Calculated properties

amorphous InGaZnO4 of low density (4.75 g/cm³), O atom (bonded to 1 In, 1 Ga and 1 Zn; 3.28 Å from the defect) at interstitial H (charge -1; as H on metal; nearest metals In at 1.7 Å, In at 3.0 Å, Ga at 3.2 Å, In at 3.3 Å and Zn at 3.6 Å) by HSE06 on r2SCAN geometries (remark: such values missed their lab check; a learned potential made the glass; usually not the lowest form at this charge) => oxygen-17 quadrupolar coupling C_Q 5.67 MHz